Calculated properties

substitutional N at the O site in amorphous InGaZnO4, charge -1, as a nitride ion, with N bonded to Ga at 1.89 Å, Ga at 1.89 Å, Zn at 1.98 Å, Zn at 2.00 Å / DFT-r2SCAN (remark: a learned potential made the glass) / highest harmonic vibrational frequency of the defect atoms (host fixed): 713 1/cm / QTAIM charge of that N atom: -1.57 e